Simulation summary

crystalline IrPd/a-ZrO₂ interface, with 2 O/nm² at the interface / r2SCAN (remark: a learned potential made the glass; this method failed its lab check) / eWF 5.438 eV
film of Re(0001) on zircon-type ScPO₄(100) / r2SCAN+rVV10 / interface distance d_int 2.12 Å
Fm-3m Rh(111) on I4/mmm Ba2ZrS4(001) / r2SCAN+rVV10 with HSE06 band edges (remark: this method failed a lab check: a barrier's change between two metals on one substrate) / electron injection barrier -0.86 eV / hole injection barrier 2.22 eV
Fddd TiGe2(001) on F-43m ZnTe(110) / r2SCAN+rVV10 / shortest interatomic distance across the interface 2.47 Å / interface dipole potential step ΔV -0.03 eV